Ca₂FeIr₄Ge₃ (space group P4̄m2), Caᵢ×, 30-atom supercell, referenced to the pure elements; DFT (PBEsol) (remark: not the ground state); ΔEf: 2.52 eV
Zr₃Ir₂NiZn₂Ga (space group Cm), Ga_Ir×, 27-atom supercell, referenced to the pure elements; DFT (PBEsol); ΔEf: 0.62 eV
Nb2Mn3Ge (space group R-3m), neutral Mn vacancy, 24-atom cell, from the pure elements; DFT (PBEsol); ΔEf: 2.37 eV
Hf₂TiTe₆ (space group R3̄), Cuᵢ×, 36-atom supercell, referenced to the pure elements; r2SCAN+D3(BJ)-ATM; ΔEf: 0.56 eV